First-principles data

| Crystal | Space group | System | Theory | Remark | Electron affinity [eV] | experiment |
|---|---|---|---|---|---|---|
| rhombohedral MgO2Zn | No. 166 | (10-10) surface plane, 4.4 Å thin film | HSE06@PBE | - | 3.12 | - |
| cubic KH (potassium hydride) | No. 225 | (0 0 1) surface plane, 22.4 Å thin film | r²SCAN+D3(BJ) | doubtful: the cell, or its vacuum, may be too small for this result | 0.40 | - |
| orthorhombic Bi2Li9Sb | No. 71 | (0 0 1) surface plane, 7.0 Å thin film | r²SCAN | - | 3.37 | - |
| GaIn3SSeTe2 | - | isolated sheet | PBE+D3(BJ) | - | 4.40 | - |
| monoclinic GeO4Si | No. 14 | (0 1 0) surface plane, 6.5 Å thin film | HSE06@PBE | - | 5.04 | - |
| As2Se3 (arsenic triselenide) | - | isolated sheet | r²SCAN | - | 4.50 | - |
| monoclinic NiO3P | No. 12 | isolated sheet, thickness of 2 layers | HSEsol | not the ground state | 4.89 | - |
| rhombohedral AlAsInP | No. 160 | (11-20) surface plane, 8.2 Å thin film | HSE06 | - | 3.71 | - |
| rhombohedral Hf3SSe5 | No. 146 | isolated sheet, thickness of 2 layers | r²SCAN+D3(BJ) | - | 5.00 | - |
| tetragonal LiGaSe2 (lithium gallium selenide) | No. 122 | (1 1 0) surface plane, 4.2 Å thin film | HSE06@PBE | - | 3.15 | - |
| theta-Al2O3 | C2/m | (100) surface, 11.6 Å film | HSE06@PBE | - | 2.30 | Al2O3 (amorphous): electron affinity = 3 eV |
| alpha-quartz silica | - | (10-10) surface plane, 7.1 Å thin film | HSE06 | doubtful: the cell's symmetry or starting geometry may have kept it from a lower structure | 4.74 | SiO2 (amorphous): electron affinity = 0.9 eV (298 K) |